Within r²SCAN+D3(BJ), Sn6H12N3OP (space group R3m) is found to have a formation energy from the elements of 0.18 eV atom⁻¹.
Within PET-OMat-S (machine-learned potential), AlMo8 (space group I4/mmm) is found to have a formation energy from the elements of -0.06 eV atom⁻¹.
Within DFT-r2SCAN, Ca4ZnPb2 (space group R-3m) is found to have a formation energy from the elements of -0.59 eV atom⁻¹.
Within PET-OMat-S (machine-learned potential), Sc5HfN6 (space group C2/m) is found to have a formation energy from the elements of -2.01 eV atom⁻¹.
Within TPSS, Cs2SnO2 (space group P-1) (remark: doubtful: it includes the strain energy of another functional's geometry) is found to have a formation energy from the elements of -1.40 eV atom⁻¹.
Within DFT-PBEsol, AgNi2IO6 (space group R3) (remark: not the ground state) is found to have a formation energy from the elements of -0.42 eV atom⁻¹.
Within r²SCAN+D3(BJ), C4N5S3 (space group P-1) is found to have a formation energy from the elements of 0.30 eV atom⁻¹.
Within r²SCAN+rVV10, Cu6GaSb (space group Pmm2) (remark: doubtful: it includes the strain energy of another functional's geometry) is found to have a formation energy from the elements of -0.01 eV atom⁻¹.